DFT results

According to DFT (r2SCAN), an O atom (bonded to 3 In and 1 Zn; 3.03 Å from the defect) at interstitial H (charge +1; as a hydroxyl; nearest metals In at 2.5 Å, In at 2.7 Å, In at 2.7 Å, Zn at 2.8 Å and Zn at 2.9 Å) in a-In-Zn-O (cation ratio In:Zn = 1:1) (remark: such values missed their lab check; a learned potential made the glass; includes a lasting rearrangement of the glass; the sign means little, as η is near 1) has a quadrupole coupling C_Q of ¹⁷O of -1.63 MHz and a field-gradient asymmetry η of 0.99. According to DFT (PBEsol), the Alᵢ defect in AlRh [#221] (remark: not checked against measurements) has an effective formation energy (stoichiometric crystal at 300 °C) of 7.79 eV. At the PBEsol ΔSCF on r2SCAN+rVV10 geometries level, a Cl atom (in CH3Cl2Si; bonded to Si) of reacted SiMeCl3 (split into CH3Cl2Si (on Cu) and Cl (on Cu)) on clean Cu(111) (areal coverage of 1.14 per square nanometer) (remark: its lab check passed, but had no case like this; other products may be lower) shows a core-level Cl 2p3/2 binding energy (from the Fermi level, calibrated to one measured line) of 198.86 eV. At the RPBE//PBE0-D3(BJ) level, the gas-phase reaction CoI2 → Co + I2 (remark: not checked against measurements; spin-orbit coupling is treated only roughly) shows a reaction enthalpy at 298 K of 374.2 kJ/mol. At the r2SCAN+rVV10 level, an unsupported 6-cation-layer Hf₀.₅Zr₀.₅O₂ (001) slab cleaved from the monoclinic P21/c phase (alternating Hf and Zr planes, in-plane lattice parameters relaxed, as-cut areas used, clean surfaces) (remark: not checked against measurements; the film left that phase as it relaxed, and what it became depends on the search) shows a mean bond length of O bound to 2 cations (at the surface) of 1.98 Å, a mean Bader charge of O bound to 2 cations (at the surface) of -1.24 e, a mean bond length of O bound to 4 cations (at the surface) of 2.22 Å and a mean Bader charge of O bound to 4 cations (at the surface) of -1.37 e. At the dielectric-dependent range-separated hybrid r2SCAN level, In_Te point defect in suspended monolayer 2H-MoTe₂ shows a most stable charge with Fermi level in mid gap of 0.00 e, a highest stable charge of 1 e and a lowest stable charge of -1 e. According to DFT (r2SCAN), a nearest-neighbor Hᵢ–Si_{Ga} pair in CuAu-type In₀.₅Ga₀.₅As (In and Ga in alternate (001) planes (the real alloy is mostly random), charge 0, Cs symmetry, local vibrational mode: the 4th highest of 5) has a harmonic wavenumber of 379 cm-1 and a harmonic wavenumber (³⁰Si in place of ²⁸Si at the defect's Si) of 368 cm-1. At the RPBE ΔSCF on r2SCAN+rVV10 geometries level, a surface Ni atom (bonded to H and 4 Si, and to Si of the adsorbate; 0.2 Å above the adsorbate-free surface's top heavy atom) beside intact adsorbed SiH3 on pristine NiSi(010) in the Pnma setting with b as the smallest lattice parameter (areal coverage of 0.89 per square nanometer) (remark: its lab check passed, but had no case like this; the thin slab distorts; the surface is metastable, as it has a lower form; at best metastable, as a reacted form is lower) shows a core-level Ni 2p3/2 binding-energy shift (relative to the substrate's own line) of -0.51 eV. At the r2SCAN on HSE06 geometries level, the Nᵢ defect in w-AlN (charge +1, spin 1, about Cs symmetry, nucleus: Al with 4 N at 1.84 to 1.90 Å, 1.9 Å from the atom with the most spin) shows a quadrupole coupling eQVzz/h of ²⁷Al of 12.3 MHz and a net spin on the atom (in its Voronoi cell) of 0.027 electrons. At the rev-vdW-DF2//r2SCAN+rVV10 level, 4H-SiC(0001), with one H on each top Si atom, after adsorbing 2.0 O per nm² (lateral cell area of 0.98 nm²) (remark: a rebuilt layer, which a real surface needn't reach; on the hexagonally stacked one of this polytype's two terraces; r2SCAN+rVV10 missed its lab check on level shifts) shows a shift of the vacuum level from the unmodified surface (against the potential deep in the slab) of -0.26 eV. At the DFT (r2SCAN) level, an In atom (bonded to 6 O; 3.76 Å from the defect) at interstitial H (charge -1; as H on metal; nearest metals In at 1.8 Å, In at 1.9 Å, Zn at 2.2 Å, Zn at 2.9 Å and Zn at 3.2 Å) in amorphous InGaZnO_x (In/Ga/Zn molar ratio 1/1/2) (remark: such values missed their lab check, which had only other elements; a learned potential made the glass; usually not the lowest form at this charge; includes a lasting rearrangement of the glass) shows a quadrupole coupling C_Q of ¹¹⁵In of 157 MHz and a field-gradient asymmetry η of 0.56. At the harmonic transition-state theory on r2SCAN+rVV10//rev-vdW-DF2 level, CH₃CN* + O* → CH₂CN* + OH* on Mo(110) (remark: the same calculation in rev-vdW-DF2 missed its lab check on barriers) shows a log10 of the forward rate constant in s⁻¹ (200 °C, per site at unit coverages) of -6.3, a log10 of the forward rate constant in s⁻¹ (300 °C, per site at unit coverages) of -3.0, a log10 of the forward rate constant in s⁻¹ (400 °C, per site at unit coverages) of -0.6 and a log10 of the backward rate constant in s⁻¹ (300 °C, per site at unit coverages) of 8.9. According to rev-vdW-DF2//r2SCAN+rVV10, CoCp(CO)2 adsorbed on bare Cu2O(111) (molecular adsorbate, areal density 0.81 nm⁻²) (remark: not checked against measurements; the surface is metastable, as it has a lower form; a bond of the surface opens) has an adsorption energy (negative if bound) of -1.41 eV. According to r2SCAN+rVV10, polar orthorhombic ZrO₂ (space group Pca2_1) with compensating V_O on 3.12% of O sites and Al on 12.5% of cation sites, the dopants filling adjacent cation planes normal to the b axis in turn (no external stress, supercell composition Zr₂₈Al₄O₆₂) (remark: the polar phase is strongly distorted) has a volume per cation site of 33.19 Å³ and a mean polar displacement of the anions from their fluorite sites of 0.148 Å. According to r2SCAN+rVV10, the reaction Si-C + H2O → Si-OH + H-C of one molecule with one Si-C bond in SiOCN glass (H atomic fraction 11%, model stoichiometry Si₄₀O₄₀N₁₈C₁₀H₁₄) (on average for 3 bonds taken as representative) (remark: barely checked against measurements; the glass is a bond-switching model; probably about 0.2 eV too low, to judge by coupled cluster on molecules) has a transition-state energy (relative to the free gas and the empty glass) of 1.60 eV and an activation barrier (from the molecule's lowest state beside the bond) of 2.16 eV. At the DFT (r2SCAN) level, the Nᵢ defect in wurtzite ZnO [#186] (charge 0, Cs symmetry, atom: the defect's N, with 1 O and 2 Zn as neighbours) shows an on-site force constant (stiffest axis, with all other atoms held) of 36.6 eV/Å², an on-site force constant (middle axis, with all other atoms held) of 22.0 eV/Å² and an on-site force constant (softest axis, with all other atoms held) of 2.74 eV/Å². At the hybrid DFT (HSE06) level, an O monovacancy with additional H and F near the interface of amorphous InGaZnO₄ capped with amorphous SiO₂ (model 2) (d_int = 6.6 Å (in a-InGaZnO₄, from interface #1)) (remark: one site in one model; a nearby site is lower; a lower state of another sort isn't counted; a lower structure may be missing; not checked against measurements) shows a binding energy (positive if bound) relative to a free H atom and a free F atom (charge +2 before and after) of 8.77 eV, a binding energy (positive if bound) relative to a free H atom and a free F atom (Fermi level at the VBM of amorphous InGaZnO4) of 8.77 eV and a binding energy (positive if bound) relative to a free H atom and a free F atom (Fermi level at mid-gap of amorphous InGaZnO4) of 8.77 eV. According to DFT (r2SCAN), P on Ge's site next to a vacancy of Ge in diamond-cubic Ge [Fd-3m] (at the measured lattice, charge -3, atom: Ge with 5 Ge at 2.50 to 3.22 Å, 2.0 Å from the defect) has a Bader charge of Ge (ground state) of 0.09 e and a change in the Bader charge of Ge (from the perfect crystal) of 0.09 e. At the DFT (r2SCAN) level, an O atom (neighbours Ga at 1.88 Å (which has 4 O), Ga at 1.89 Å (3 O), Ga at 1.92 Å (4 O); 2.89 Å from the defect) at an O vacancy (charge +1; the missing O was bonded to 3 Ga; nearest metals Ga at 1.8 Å, Ga at 1.8 Å, Ga at 1.9 Å, Ga at 3.4 Å and Ga at 3.5 Å) in amorphous Ga2O3 (remark: a learned potential made the glass; this form is never the stable one in HSE06) shows a net s spin on the atom (in its PAW sphere) of 0.007 electrons and a net p spin on the atom (in its PAW sphere) of 0.062 electrons. According to ωB97M-V/C-PCM//B3LYP-D4 with no outer waters and a literature proton hydration energy, the aqueous equilibrium [CrCl2(H2O)4]⁺ ⇌ [CrCl2(OH)(H2O)3] + H⁺ (remark: the same calculation in ωB97M-V/SMD missed its lab check) has a pKa at 25 °C of -0.7. According to DFT (r2SCAN), a nearest-neighbor Hᵢ–F_{O} pair in cubic Sc₂O₃ [#206] (most stable geometry for each charge state) (remark: the pair may not be bound; not checked against measurements) has a relaxation volume (charge +2, Fermi level at the valence band top) of 4.5 Å³, a relaxation volume (charge +2, Fermi level at the conduction band bottom) of 7.1 Å³, a slope of the formation energy with tensile biaxial strain in the (001) plane (charge +2, Fermi level at the valence band top, minimum over orientations) of -76 meV/%, a slope of the formation energy with tensile biaxial strain in the (001) plane (charge +2, Fermi level at the valence band top, maximum over orientations) of -28 meV/%, a slope of the formation energy with tensile strain under uniaxial stress along [110] (charge +2, Fermi level at the valence band top, minimum over orientations) of -43 meV/% and a slope of the formation energy with tensile strain under uniaxial stress along [110] (charge +2, Fermi level at the valence band top, maximum over orientations) of -3 meV/%. At the DFT (r2SCAN) level, the F_O defect in amorphous InGaZnO₄ (charge state +1, fluoride ion, F–In bond lengths 2.13, 2.28 and 2.45 Å) (remark: a learned potential made the glass) shows a highest harmonic wavenumber of the defect's atoms, with the host held of 380 cm-1 and a Bader charge of that F of -0.80 e. At the LAK on r2SCAN geometries level, monoclinic β-Ga₂O₃ (C2/m) with 1.67% of the Ga atoms replaced by Zr (6.3×10²⁰ cm⁻³) (ordered neutral dopants, site CN = 6 (O neighbors), undoped-host lattice (r2SCAN), w/o SOC) (remark: not checked against measurements) shows a Fermi level above the conduction band edge (undoped host with as many electrons in jellium) of 0.820 eV. At the rev-vdW-DF2 level, Ta(NH3)Cp(CO) adsorbed on N-terminated ε-TaN(10-11) (remark: this method missed its lab check) shows a formation energy (against Ta(s), CH4(g), H2O(g), NH3(g) and H2(g)) of 2.89 eV.